SnGe2Si5 [Cm]; AM05; volume: 23 Å³ per atom
indium gallium scandium oxide (InGaSc2O6) [Cm, monoclinic]; PBEsol; volume: 12 Å³ per atom
In8SeS7 [Cm]; PBEsol; volume: 23 Å³ per atom
Ta-Nb-Al compound TaNb2Al9 [Immm, orthorhombic]; r2SCAN; volume: 16 Å³ per atom